Calculations on hexagonal PdScGe (P$\bar{6}$2m, no. 189) with r2SCAN meta-GGA yield a per-atom electron population of the occupied Ge(4p) states of 3.2 and an occupied Ge 4p band center relative to the Fermi level of -3.05 eV.

Calculations on cubic InIrY$_{4}$ (F$\bar{4}$3m, no. 216) with r2SCAN meta-GGA yield a cell volume per atom of 26.7 Å^3/atom.

Calculations on orthorhombic ZrCu$_{2}$K$_{2}$Te$_{4}$ (C222, no. 21) with r2SCAN+rVV10 yield a formation energy per atom of -0.85 eV per atom.

Calculations on hexagonal AlPtPdY (P$\bar{6}$m2, no. 187) with r2SCAN meta-GGA yield a N(E$_{F}$) with SOC of 0.51 per eV per atom.

Calculations on tetragonal In$_{3}$Zn$_{4}$MgCa$_{2}$ (P$\bar{4}$m2, no. 115) with r2SCAN meta-GGA yield an interband part of Im ε(ω) at a photon energy of 0.5 eV of 57, an interband part of Im ε(ω) at a photon energy of 0.75 eV of 26, an interband part of Im ε(ω) at a photon energy of 1 eV of 16, an interband part of Im ε(ω) at a photon energy of 1.25 eV of 14, an interband part of Im ε(ω) at a photon energy of 1.5 eV of 14 and an interband part of Im ε(ω) at a photon energy of 2 eV of 22.

Calculations on CoAlIrO6 (P-31c) with r2SCAN+U yield an average Bader volume of Co of 8.6 Å3, an average Bader volume of Al of 3.1 Å3, an average Bader volume of Ir of 10.3 Å3 and an average Bader volume of O of 11.3 Å3.

With r2SCAN meta-GGA, we obtain for orthorhombic In$_{3}$Cu$_{2}$Sr (Cmcm, no. 63) an unscreened Drude plasma energy of 2.90 eV, a lowest principal unscreened plasma frequency of 1.93 eV, a lowest plasmon energy ħω_pl of 11.51 eV, a localised surface plasmon Q factor (−ε$_{1}$/ε$_{2}$) for 633 nm light of 0.05, a solar absorptance α$_{s}$ (opaque) of 38 % and a T$_{lum}$ (film thickness 10 nm) of 15 %.

With r2SCAN meta-GGA, we obtain for trigonal Rb$_{3}$AgSe$_{2}$O$_{8}$ (P$\bar{3}$m1, no. 164) an electric field gradient (EFG) V$_{zz}$ at silver nuclei of -0.62 ×10²¹ V/m², an EFG asymmetry (Ag) of 0.00, an electric field gradient (EFG) V$_{zz}$ at selenium nuclei of -3.17 ×10²¹ V/m² and an EFG asymmetry (Se) of 0.00.